{"formula": "Ga4TeSeS2", "sg": "Cm", "case": "+2% biaxial strain in the (100) plane, other dimensions held", "xc": "PET-OMAD-S+D3(BJ) (machine-learned potential)", "frequency of the lowest Γ-point optical mode (negative values denote imaginary frequencies) [cm^-1]": 55.38}